Computed values

| Compound | Space group | Case | Functional | Remark | Result |
|---|---|---|---|---|---|
| YScGa6Al4N12 | C2 | - | rSCAN | doubtful: it includes the strain energy of another functional's geometry | E_form -1.06 eV atom⁻¹ |
| PdNiF6 | R-3 | (10-10) face, 7.1 Å thin film | BEEF-vdW | - | maximum spin magnetic moment on a single atom 1.707 μ_B |
| LaPtAs | P-6m2 | (11-20) face, 10.8 Å thin film | PBEsol | - | γ_surf 1.29 J m-2 |
| Zr2MnRh | - | thin film exposing the (110) face, approximately 11 Å thick, with Ti on the outermost Mn sites | r2SCAN | - | net magnetization 0.24 μ_B/atom |
| Cu3NiTeSe3 | R3m | - | r2SCAN | - | density of electronic states g(E) within roughly 0.4 eV on either side of the Fermi level 0.752 states/eV per atom; Hill shear modulus 13.38 GPa; Young's modulus E in the Hill approximation 35.13 GPa; excess enthalpy over a mechanical mixture of P-43m Cu3NiTe4 and P-43m Cu3NiSe4 -6.737 meV atom⁻¹; Poisson's ratio (Voigt–Reuss–Hill average) 0.312; longitudinal sound speed in the polycrystalline material 2.858 km/s |
| Y4GaTeSe2 | P2/m | Sn replacing Ga, 1 out of 4 | HSE06 | - | density of electronic states g(E) within roughly 0.4 eV on either side of the Fermi level 0.299 states/eV per atom |
| ordered ZrPdSn0.25Ge0.25Si0.5 | Pm | - | r2SCAN+rVV10 | - | electron effective mass m* 0.65 m_0 |
| SrSbAsO6 | P312 | (11-20) face, 10.2 Å thin film | HSE06 | - | calculated lowest direct band-gap energy E_dir 4.277 eV |
| ZrCu2Ga | P63/mmc | - | SG4 | doubtful: it includes the strain energy of another functional's geometry | E_form -0.37 eV atom⁻¹ |
| SrNi2F6 | P-31m | (11-20) face, 5.2 Å thin film | HSE06 | - | conduction band minimum below the vacuum level 3.11 eV |
| YSc2Zn | P4/mmm | - | PBEsol | - | density of electronic states g(E) within roughly 0.4 eV on either side of the Fermi level 1.265 states/eV per atom |
| KPO2H2 | C2/c | neutral H-site vacancy, 24-atom cell, chemical potentials of the pure elements | PBEsol | - | formation energy 1.46 eV |